Computed values

According to AM05, neutral H_i in Cs2BaSn2Te4 (C2/m) (27-atom cell, from the pure elements) (remark: doubtful: it includes the strain energy of another functional's geometry) has a defect formation energy of 1.0 eV.

According to SevenNet-0 (machine-learned potential), neutral V_Zr (12-fold site) in Zr3Co4Ge2Si2 (Immm) (33-atom cell, from the pure elements) has a defect formation energy of 3.2 eV.